Crystal, Space group, System, Method, Remark, Result
the gas-phase reaction SiEt(NMe2)3 → SiH(NMe2)3 + C2H4, -, -, r²SCAN-D4//PBE0-D3(BJ), not checked against measurements, one-step enthalpy of the transition state relative to the reactants at 298 K 340.7 kJ/mol
non-crystalline InGaZnO4, -, "Ga atom (neighbours O at 1.81, 1.83, 1.89 and 1.89 Å; nearest metal In at 2.98 Å; 2.45 Å from the defect) at an O vacancy (charge +2; the missing O was bonded to 2 In and 1 Zn; nearest metals In at 2.2 Å, Ga at 2.4 Å, Zn at 2.7 Å, Ga at 3.0 Å and In at 3.0 Å)", HSE06 ΔSCF on r²SCAN geometries, "not checked against measurements; a learned potential made the glass; without the cell's charged background, about 0.2 eV higher per unit of positive charge", Ga 2p core-level shift (CLS) from the mean Ga binding energy in the pristine film -0.06 eV
FeSi2, P4/mmm, "randomly placed Fe atoms on Si sites, 6.2 per 100 lattice sites, or 9% of the Si sites, begun with parallel moments", r²SCAN on PBEsol geometries, this functional tends to overestimate metals' moments, Fermi-level DOS per atom 0.28 states/(eV atom)
Si–C cleavage reaction of Si(CH2SiH3)2F-CH2SiH3 (a cluster modeling SiC or SiCO) with HF in water, -, "associative attack at 1 molar etchant, with 3 more water molecules included explicitly", ωB97M-V/SMD//B3LYP-D4, "this method missed its lab check; in ωB97M-V/SMD it lies below a neighboring minimum, so is no barrier from that side", "first transition-state Gibbs energy referenced to infinitely separated reactants (silicon–fluorine bond formation and 2 hydrogen transfers, 25 °C) 58.7 kJ/mol"